Calculated properties

r2SCAN+rVV10 run on YO4N (space group Aem2) finished: mean electron effective mass = 4.10 electron masses
r2SCAN+rVV10 run on Cs2CuNbS4 (cesium copper niobium sulfide) (space group Fddd) finished: mean electron effective mass = 1.80 electron masses
r2SCAN+rVV10 run on CsScCl4 (cesium scandium chloride) (space group Pbcn) finished: mean electron effective mass = 33.00 electron masses
r2SCAN+U run on Li4TiMoO6 (lithium titanium molybdenum oxide) (space group C2) finished: mean electron effective mass = 2.70 electron masses
r2SCAN run on double perovskite ReScSr2O6 finished: mean electron effective mass = 3.10 electron masses
r2SCAN run on SrCaO2H2Br2 (space group P3m1) finished: mean electron effective mass = 0.37 electron masses
r2SCAN run on Ca2PO3N (space group Pnma) finished: mean electron effective mass = 0.64 electron masses
r2SCAN run on CaMn2As2 (calcium manganese arsenide) (space group I4/mmm) finished: mean electron effective mass = 0.78 electron masses
r2SCAN run on BaMg2F8 (space group C2/m) finished: mean electron effective mass = 11.00 electron masses
r2SCAN+rVV10 run on Ag(C4H4N2)(NO2) (space group C2/c) finished: mean electron effective mass = 1.60 electron masses
r2SCAN run on CaIn2S4 (space group P4122) finished: mean electron effective mass = 0.19 electron masses
r2SCAN+rVV10 run on HfNCl (space group R-3m) finished: mean electron effective mass = 0.89 electron masses